{"formula": "otherwise H-covered GaN(000-1)", "case": "reaction C2H5* + H* → C2H6(g) (recombinative desorption) at two neighbouring top atoms (N-C2H5 and N-H), H on three top atoms in four, 1.05 nm² cell", "xc": "HSE06-D3(BJ)//r2SCAN+rVV10", "remark": "not checked against measurements", "reaction energy ΔE_r to the isolated products [eV]": 4.20}
{"formula": "the reaction SiCl4* → SiCl3* + Cl* on Rh(100)", "xc": "optB88-vdW//rev-vdW-DF2", "remark": "not checked against measurements", "ΔE_rxn (species adsorbed separately) [eV]": -2.03}